## added zinc atom in amorphous silicon oxycarbide with 9% C and no H, charge state q = +2, lowest-energy site per supercell, averaged over supercells
r²SCAN results
remark: this method missed its lab check; the glass is a bond-switching model
distance from Zn to its nearest atom: 1.92 Å

## one excess Zn atom in methyl-terminated silicate glass (SiCOH) having 2 methyl groups per 3 Si atoms, charge state q = 0, lowest-energy site per supercell, averaged over supercells
r²SCAN results
remark: this method missed its lab check; the glass is a bond-switching model
distance from Zn to its nearest atom: 2.75 Å